## HfIrAl2 [Cmcm], (010) surface, 14.3 Å film
rev-vdW-DF2 results
electronic DOS in a window of about ±0.2 eV centered on the Fermi energy: 0.357 states/eV per atom

## tetragonal GaPdLa2 [P4/mmm]
r2SCAN+SOC results
remark: doubtful
electronic DOS in a window of about ±0.2 eV centered on the Fermi energy: 0.563 states/eV per atom

## V3GaC [Cmcm], (110) surface, 8.5 Å film
r2SCAN+SOC results
electronic DOS in a window of about ±0.2 eV centered on the Fermi energy: 0.730 states/eV per atom

## NbW [Amm2], (110) surface, 8.3 Å film
HSE12s results
electronic DOS in a window of about ±0.2 eV centered on the Fermi energy: 0.750 states/eV per atom

## (001)-oriented monoclinic Sn2Au3Sb surface [C2/c], 9.5 Å film
r2SCAN+D3(BJ)-ATM results
remark: doubtful
electronic DOS in a window of about ±0.2 eV centered on the Fermi energy: 0.358 states/eV per atom

## (11-20)-oriented hexagonal InCa3O surface [P6_3/mmc], 10.2 Å film
DFT (r2SCAN) results
electronic DOS in a window of about ±0.2 eV centered on the Fermi energy: 0.643 states/eV per atom

## (111)-oriented cubic cobalt metal surface [Fm-3m], 10.0 Å film
DFT-PBEsol results
electronic DOS in a window of about ±0.2 eV centered on the Fermi energy: 1.143 states/eV per atom
spin polarization near the Fermi level: -74.02 %
max. atomic spin moment m_s: 1.686 μ_B
orbital magnetic moment of the most magnetic element: 0.072 μ_B

## Au2Ag3 [Fdd2]
MS-PBEl results
electronic DOS in a window of about ±0.2 eV centered on the Fermi energy: 0.284 states/eV per atom

## rhodium monoarsenide, film, in (100) orientation,, about 11 Å thick, with Zr for the outermost As
SOGGA results
electronic DOS in a window of about ±0.2 eV centered on the Fermi energy: 0.377 states/eV per atom

## Co2Ag2Cu [C2/m]
DFT (r2SCAN) results
electronic DOS in a window of about ±0.2 eV centered on the Fermi energy: 0.476 states/eV per atom
spin polarization near the Fermi level: -47.21 %
max. atomic spin moment m_s: 1.997 μ_B

## (101)-oriented tetragonal CuNiZr4 surface [P4/mcc], 8.0 Å film
hybrid DFT (HSE06) results
electronic DOS in a window of about ±0.2 eV centered on the Fermi energy: 0.908 states/eV per atom

## (110)-oriented tetragonal ZnAgAuPt surface [P4mm], 6.1 Å film
optB88-vdW results
electronic DOS in a window of about ±0.2 eV centered on the Fermi energy: 0.381 states/eV per atom

## InZnPt, film, in (110) orientation,, about 11 Å thick
DFT (r2SCAN) results
remark: doubtful
electronic DOS in a window of about ±0.2 eV centered on the Fermi energy: 0.430 states/eV per atom

## (100)-oriented tetragonal IrNb8 surface [I4/mmm], 19.4 Å film
MS1 results
electronic DOS in a window of about ±0.2 eV centered on the Fermi energy: 0.919 states/eV per atom

## Sc3In2Te6 [C2/m], (010) surface, 12.3 Å film
r2SCAN+rVV10+SOC results
electronic DOS in a window of about ±0.2 eV centered on the Fermi energy: 0.397 states/eV per atom

## (111)-oriented L12 AgPd3 surface, 6.8 Å film
rMS-RPBEl results
remark: doubtful
electronic DOS in a window of about ±0.2 eV centered on the Fermi energy: 1.281 states/eV per atom

## (010)-oriented orthorhombic Al5GaCo6 surface [Cmmm], 6.0 Å film
DFT (r2SCAN) results
electronic DOS in a window of about ±0.2 eV centered on the Fermi energy: 0.777 states/eV per atom

## TaSSe [R3m], sheet, 1 layer
r2SCAN+D3(BJ) results
electronic DOS in a window of about ±0.2 eV centered on the Fermi energy: 0.787 states/eV per atom

## (100)-oriented tetragonal Ga3CrTi4 surface [I4/mmm], 8.5 Å film
hybrid DFT (HSE06) results
electronic DOS in a window of about ±0.2 eV centered on the Fermi energy: 0.527 states/eV per atom

## (100)-oriented orthorhombic UBN surface [Cmcm], 3.5 Å film
r2SCAN+SOC results
electronic DOS in a window of about ±0.2 eV centered on the Fermi energy: 2.308 states/eV per atom

## (100)-oriented tetragonal In2MgSr2 surface [P4/mbm], 7.9 Å film
DFT-PBEsol results
electronic DOS in a window of about ±0.2 eV centered on the Fermi energy: 0.882 states/eV per atom

## (001)-oriented monoclinic Nb8Ta3 surface [C2/m], 6.2 Å film
hybrid DFT (HSE06) results
electronic DOS in a window of about ±0.2 eV centered on the Fermi energy: 0.794 states/eV per atom

## Hf2CrN3 [Immm], (001) surface, 9.2 Å film
HSEsol results
electronic DOS in a window of about ±0.2 eV centered on the Fermi energy: 0.204 states/eV per atom
spin polarization near the Fermi level: 15.52 %
max. atomic spin moment m_s: 2.698 μ_B

## (10-10)-oriented hexagonal SnCo3Nb2 surface [P6_3/mmc], 12.9 Å film
r2SCAN+rVV10 results
electronic DOS in a window of about ±0.2 eV centered on the Fermi energy: 1.183 states/eV per atom